Calculated properties

the aqueous cleavage of the Si-C bond of Si(OH)2F-CH2SiH3 (a cluster model of SiC or SiCO) by F⁻, 3 further explicit waters, etchant at 1 mol/L, associative path | ωB97M-V/SMD//B3LYP-D4 (remark: this method missed its lab check) | Gibbs free energy of association of the separated reactants into the reactant complex at 25 °C: 16.0 kJ/mol | Gibbs energy of activation Δ‡G for TS1 measured from the isolated reactants (formation of the Si-F bond, 25 °C): 34.3 kJ/mol | free energy ΔG of the reaction intermediate referenced to infinitely separated reactants (adduct, 25 °C): 17.5 kJ/mol | G_rel(TS2) at 25 °C (Si–C bond rupture and H transfer, separated reactants = 0): 143.5 kJ/mol | product-complex free energy at 25 °C, referenced to the free reactants: -77.8 kJ/mol
a-In–Ga–Zn–O with cation ratio In:Ga:Zn = 1:3:2, O atom (bonded to 1 In, 1 Ga and 1 Zn; 2.57 Å from the defect) at an O vacancy holding one H (charge +1; as H on metal; the missing O was bonded to 1 In, 1 Ga and 2 Zn; nearest metals Ga at 1.8 Å, Zn at 1.9 Å, In at 2.4 Å, Zn at 2.6 Å and Ga at 3.6 Å) | LAK on r²SCAN geometries (remark: such values missed their lab check; a learned potential made the glass) | ¹⁷O C_Q: 5.32 MHz
OH-terminated a-WO3 (4.1 OH/nm²) as a model for tungsten native oxide, reaction O-H* + MoO2Cl2 → O-MoO2Cl* + HCl at a full inhibitor layer of acetic acid (bound by AcOH + OH* → C2H3O2* + H2O; 3.4 per nm²), 1.46 nm² surface unit cell | optB88-vdW//r²SCAN+rVV10 (remark: not checked against measurements; one patch of a glass that a learned potential made) | reaction energy to the adsorbed products, relative to the separated reactants: -0.05 eV | reaction energy from the separated reactants to the separated products: 0.39 eV
a-In–Ga–Zn–O with cation ratio In:Ga:Zn = 1:1:2, O atom (bonded to 1 In, 1 Ga and 1 Zn; 3.11 Å from the defect) at an O vacancy holding one H (charge +1; as H on metal; the missing O was bonded to 1 In, 1 Ga and 2 Zn; nearest metals In at 2.0 Å, Zn at 2.3 Å, Zn at 2.4 Å, Ga at 2.7 Å and Zn at 3.5 Å) | r²SCAN (remark: such values missed their lab check; a learned potential made the glass; includes a lasting rearrangement of the glass) | ¹⁷O C_Q: 4.27 MHz | electric field gradient asymmetry parameter: 0.14
a-In–Ga–Zn–O with cation ratio In:Ga:Zn = 2:1:2, Ga atom (bonded to 5 O; to 4 O without the defect; 2.46 Å from the defect) at interstitial H (charge +1; as a hydroxyl; nearest metals Ga at 2.3 Å, Zn at 2.4 Å, Ga at 2.5 Å, Ga at 2.9 Å and In at 3.3 Å) | r²SCAN (remark: such values missed their lab check; a learned potential made the glass; includes a lasting rearrangement of the glass) | gallium-71 quadrupolar coupling C_Q: 8.2 MHz | electric field gradient asymmetry parameter: 0.61
Gd,F-codoped polar orthorhombic ZrO2 (Pca2₁) with Gd on 3.12% of cation sites and F on 1.56% of anion sites, no applied stress, random alloy modelled by one Zr31GdO63F SQS, single-domain, axis convention: 1 the longest axis, 3 parallel to P on the fluorite-referenced branch | GGA-PBEsol (remark: not checked against measurements) | piezoelectric coefficient d33: -2.5 pm/V | piezoelectric coefficient d31: -2.3 pm/V | piezoelectric coefficient d32: -3.0 pm/V | piezoelectric coefficient d15: -3.1 pm/V | piezoelectric coefficient d24: 9.6 pm/V | d33,f with in-plane substrate clamping, along c: -4.29 pm/V
non-crystalline HfO2 with 6.7 surface OH groups per square nanometer, reaction HfCl4 → HfCl3* + Cl* at a full inhibitor layer of HCOOH (bound by HCOOH + OH* → CHO2* + H2O; 6.7 per nm²), less one molecule per cell,, 1.19 nm² surface unit cell | rev-vdW-DF2//r²SCAN+rVV10 (remark: not checked against measurements; one patch of a glass that a learned potential made; other bonds change too) | reaction energy to the adsorbed products, relative to the separated reactants: -1.29 eV
ordered Hf0.5Zr0.5O2 (No. 7), pair made of an O monovacancy and an O monovacancy, ordered phase of the alloy, minimum-energy defect configuration at each q | HSE (remark: not checked against measurements) | formation energy change ΔE_form at the VBM for defect charge +2 and a -1.5% hydrostatic change in cell volume: -54 meV | formation energy change ΔE_form at the VBM for defect charge +2 and a +1.5% hydrostatic change in cell volume: 23 meV | strain-induced shift in formation energy under -2% in-plane biaxial strain on (001), q = +2, EF = E_VBM: -188 meV | strain-induced shift in formation energy under +2% in-plane biaxial strain on (001), q = +2, EF = E_VBM: -14 meV | formation energy change ΔE_form at the VBM for defect charge +2 (uniaxial stress ∥ [100], -1% strain): -13 meV | formation energy change ΔE_form at the VBM for defect charge +2 (uniaxial stress ∥ [100], +1% strain): -5 meV
ZrSiO4 (No. 141), interstitial Cu atom | r²SCAN with HSE06 band edges (remark: a lower state may be missing; less sure for a partly filled d or f shell; the carriers may be the host's own; the host's gap may be too narrow) | E(2+/+) - E_VBM: 2.07 eV | E_CBM - E(2+/+): 4.37 eV
a Ga dangling bond (backed by two As and one O) near the interface of Al2O3 on cation-terminated In0.5Ga0.5As(001), 0.5 Å into the In0.5Ga0.5As from interface 1, the upper cation-terminated (001) face of In0.5Ga0.5As against Al2O3, total charge 0, reaction: Ga• + H2O → Ga-OH + H | r²SCAN (remark: one path at one site in one model; the released atom ends up bonded, not free; the reactants have a lower arrangement; not checked against measurements) | forward energy barrier: 0.93 eV
hcp Ru Σ7 (21-30)[0001] symmetrical tilt grain boundary with Ta impurity, 0.61 nm² per solute atom | GGA-PBEsol (remark: only its sign in r2SCAN was checked against measurements; the host has moments that may be an artifact) | Rice-Wang change in cleavage work per impurity atom (negative when embrittling), impurity at its minimum-energy site on either cleaved surface: 0.32 eV
wurtzite-structure GaN, (0001)-oriented film, -3% biaxial strain | r²SCAN+rVV10 (remark: not checked against measurements) | lattice parameter a: 3.081 Å | lattice parameter c: 5.251 Å
gas-phase electron-impact dissociative ionization IrI4 + e⁻ → I⁺ + IrI3 + 2e⁻ | ωB97M-V//ωB97X-D3(BJ) (remark: not checked against measurements; includes a large, rough spin-orbit shift; a ground state's spin is unsure) | thermochemical threshold at 0 K: 12.01 eV
wurtzite Al0.75Sc0.25N with Hf on 6.25% of the cation sites and compensating vacancies on 2.08% of the cation sites, (0001) film at +2% biaxial strain, one quasi-random Al32Sc12Hf3N48 cell, single domain | r²SCAN+rVV10 (remark: not checked against measurements) | C11: 288 GPa | C12: 138 GPa | C13: 126 GPa | C33: 173 GPa | C44: 120 GPa
gaseous B(SiH3)Cl2, name: dichloro(silyl)borane | ωB97M-V//ωB97X-D3(BJ) | B-centred 2p character of the orbital holding the additional electron in the structurally relaxed anion: 52 % | Cl-centred 3p character of the orbital holding the additional electron in the structurally relaxed anion: 17 % | H-centred 1s character of the orbital holding the additional electron in the structurally relaxed anion: 8 % | weight of the relaxed anion's excess-electron orbital outside the span of the occupied free-atom shells: 17 % | RMS radius of the excess-electron orbital in the relaxed anion: 1.9 Å
the aqueous half-reaction [Cu(C6H4NO2)(H2O)4]⁺ + e⁻ ⇌ [Cu(C6H4NO2)(H2O)] + 3 H2O, ligand, in any protonation state: picolinate | ωB97M-V/C-PCM//B3LYP-D4 with no outer waters and a literature proton hydration energy (remark: the same calculation in ωB97M-V/SMD missed its lab check; a structure keeps a stray imaginary mode) | standard-state reduction potential referenced to SHE: 0.40 V
amorphous InGaO_x (In/Ga = 1/5), O atom (bonded to 3 Ga; 2.99 Å from the defect) at an O vacancy holding one H (charge -1; as H on metal; the missing O was bonded to 1 In and 2 Ga; nearest metals Ga at 1.9 Å, In at 2.0 Å, Ga at 2.4 Å, Ga at 3.4 Å and Ga at 3.6 Å) | HSE06 on r²SCAN geometries (remark: such values missed their lab check; a learned potential made the glass; metals trap two of the electrons, and in HSE06 such forms are almost never as stable as charge +1) | ¹⁷O C_Q: 5.20 MHz
surface dissociation step CH3CO* + * → CH3C* + O* on Al/Co-terminated CoAl(110) | r²SCAN+rVV10//rev-vdW-DF2 (remark: the same calculation in rev-vdW-DF2 missed its lab check; the slab's lower magnetic state isn't used) | energy barrier for the surface reaction from the adsorbed initial state: 0.51 eV
Sc-doped m-ZrO2 (P21/c), 6.25 cat% Sc, with 1.56% compensating O vacancies, epitaxially strained to the (111) plane of the polar phase at +3% biaxial strain, in its own lowest-energy orientation, single Zr30Sc2O63 SQS | DFT-LDA (remark: not checked against measurements; the polar phase is strongly distorted) | energy difference from the polar Pca2_1 film, E − E_film(Pca2_1): -38.4 meV per formula unit
(OH + H)/Si0.5Ge0.5(100) (one Si–OH and one Ge–H per dimer, alternate sides of the row), etch step (*Ge)(*GeH)(*Si)Si(OH) + HCl(g) → (*Ge)(*GeH)SiCl(OH) + *SiH (HCl breaking the Si-Si back bond), Si site, nearest neighbors before the step: O 1.66 Å, Si 2.36 Å, Ge 2.40 Å, Ge 2.47 Å, bond broken: 2.36 Å, cell area: 1.22 nm² | transition-state theory on rev-vdW-DF2//r²SCAN+rVV10 (remark: r2SCAN+rVV10 missed its lab check on barriers; a lower path may exist; one random arrangement of the alloy) | log₁₀ of the barrier-crossing rate (s⁻¹ per free site) from the gas phase at 25 °C and 1 Torr: -11.4 | log₁₀ of the barrier-crossing rate (s⁻¹ per free site) from the gas phase at 250 °C and 1 Torr: -5.6 | log₁₀ of the barrier-crossing rate (s⁻¹ per free site) from the gas phase at 600 °C and 1 Torr: -2.3 | log₁₀ of the surface reaction rate constant k (s⁻¹) from the adsorbed state at 25 °C: -8.6 | log₁₀ of the surface reaction rate constant k (s⁻¹) from the adsorbed state at 250 °C: 0.4 | log₁₀ of the surface reaction rate constant k (s⁻¹) from the adsorbed state at 600 °C: 5.3
the reaction NHNH* → NHN* + H* on Mo(321) | rev-vdW-DF2 (remark: not checked against measurements) | surface reaction energy ΔE, each adsorbate in its own cell: -0.46 eV
gas-phase DEA reaction FeBr(CO) + e⁻ → Fe(CO) + Br⁻ | r²SCAN-D4//ωB97X-D3(BJ) (remark: not checked against measurements; a ground state's spin is unsure) | thermochemical threshold at 0 K: 0.98 eV
bare (111)-oriented copper surface, C atom (in C8H8O2Ru; bonded to O and Ru, and to Cu of the surface; one of 2 alike) of reacted tricarbonyl(1,3-cyclohexadiene)ruthenium (split into C8H8O2Ru (on Cu) and CO (on Cu)), adsorbate coverage of 1.14 per nm² | PBEsol ΔSCF on r²SCAN+rVV10 geometries (remark: not checked against measurements; other products may be lower) | core-level C 1s binding-energy shift (relative to C bonded to O and Ru in gaseous Ru(chd)(CO)3, after adding the adsorbate-free surface's work function): -1.95 eV
V-Al compound VAl3 (No. 139), (213) surface plane, outer planes as cut: Al/Al/Al/V at depths of 0.0/0.4/0.7/1.1 Å, axes: 3.8 × 3.8 × 8.3 Å | rev-vdW-DF2 (remark: not checked against measurements) | work function φ: 4.6 eV
a-In–Ga–Zn–O with cation ratio In:Ga:Zn = 3:1:2, O vacancy (charge +1; the missing O was bonded to 3 In and 1 Zn; nearest metals Zn at 1.7 Å, In at 2.1 Å, In at 2.4 Å, In at 2.7 Å and In at 3.4 Å) | HSE (remark: not checked against measurements; a learned potential made the glass; it may ionize in a larger cell) | relative energy referenced to the average of the two adjacent charge states (if positive, not stable at any Fermi level): 0.67 eV
V_O near the a-HfO2/a-InGa3Zn2O8 interface, 0.7 Å into the amorphous InGa3Zn2O8 from interface 2, total charge +2, reaction: H in the O vacancy + H on a nearby anion → the vacancy + H2 | HISS + transition-state theory with a kT/h prefactor (remark: one path at one site in one model; the reactants have a lower arrangement; the start differs between HSE06 and r2SCAN; not checked against measurements) | log10 of the zero-point-energy-corrected forward reaction frequency in Hz (s⁻¹) at 125 °C: 2.6 | log10 of the zero-point-energy-corrected forward reaction frequency in Hz (s⁻¹) at 400 °C: 7.1
W in place of one Si atom 3.8 Å below the Co/Si-terminated CoSi2(110) surface | RPBE on rescaled rev-vdW-DF2 geometries (remark: the same calculation in rev-vdW-DF2 missed its lab check on pure metals) | formation energy of substitutional W on the Si site (referenced to the elemental solids): 0.99 eV
Hf-Au-Ga compound HfAuGa (No. 187) | r²SCAN + Boltzmann transport with electron-phonon scattering (remark: this method missed its lab check) | phonon-limited electrical resistivity along a at 295 K: 44.5 uOhm cm | c-axis phonon-limited resistivity at 295 K: 86.7 uOhm cm | resistivity due to phonon scattering at T = 295 K (1/σ_avg, with σ averaged over directions): 53.1 uOhm cm | electron mean free path λ at 295 K, from the ρλ product and the phonon-limited resistivity: 7.27 nm
gaseous HfO(OH)⁺, singlet, cation of: hydroxooxohafnium | ωB97X-D3(BJ) | length of the shortest bond between central Hf and ligand O: 1.712 Å | center-to-ligand d_max(Hf–O): 1.880 Å | O–Hf–O angle: 108 °
[Nb(C6H6O7)(OH)3] in aqueous solution, distorted octahedral, singlet, ligand bound by 1 alcohol O and 2 carboxyl O, protonated at carboxyl O ×2; ligand, in any protonation state: citrate | B3LYP-D4/C-PCM with no outer waters | highest harmonic vibrational frequency: 3794 cm^-1
InGaZnO4 in a low-density amorphous state at 4.75 g/cm³, O atom (bonded to 3 In and 1 Ga; 3.97 Å from the defect) at an O vacancy (charge 0; the missing O was bonded to 3 In and 1 Ga; nearest metals In at 2.0 Å, Ga at 2.0 Å, In at 2.2 Å, In at 2.5 Å and Zn at 3.5 Å) | r²SCAN (remark: such values missed their lab check; a learned potential made the glass) | ¹⁷O C_Q: 1.88 MHz | electric field gradient asymmetry parameter: 0.22
interstitial O2 molecule in a-InGaZnO of composition In:Ga:Zn = 10:1:1, at a site beside a void where it rests at charge 0 as a triplet O2 molecule, with O bonded to In at 2.54 Å, and O bonded to Zn at 2.39 Å | HISS (remark: a learned potential made the glass; not checked against measurements, and a related check on crystals missed; one site in one model) | E_CBM - E(0/2-): 0.91 eV | E_CBM - E(0/-): 1.22 eV | E_CBM - E(-/2-): 0.60 eV